First-principles data

r2SCAN+rVV10 run on C3 Sr1 in Immm, orthorhombic finished: atomic volume = 14 Å3/atom
r2SCAN+rVV10 run on F7 Ir1 Te1 in C2/m, monoclinic finished: enthalpy of formation = -1.9 eV/atom
r2SCAN+rVV10 run on Mo1 O5 Sn1 in C2/m, monoclinic finished: atomic volume = 13 Å3/atom
r2SCAN meta-GGA run on Y2Fe2Al in Immm finished: compression modulus = 70 GPa